DFT results

Task: estimate the WC result for EuPd5 (space group F-43m, cubic).
Answer: density of states within about 0.2 eV of the Fermi level 2.453 states/eV per atom, spin polarisation near the Fermi level 70.27 % and largest spin moment on one atom 6.494 μB